DFT results

Within GGA-PBEsol, C2LaLu (R-3m, rhombohedral) is found to have a formation energy of 0.2 eV/atom.
BMo2Si (P63/mmc, hexagonal) was studied in DFT-LDA (remark: doubtful: it includes the strain energy of another functional's geometry), where its formation energy equals -0.4 eV/atom.
Within r²SCAN, ZrMo5C6 (P4/mmm) is found to have a formation energy of -0.1 eV/atom.
ordered Sn0.5Ge0.5As (I-42d, tetragonal) was studied in r²SCAN (remark: doubtful: it relaxed to a cell whose proportions differ from the given one's by over 8%), where its formation energy equals 0.2 eV/atom.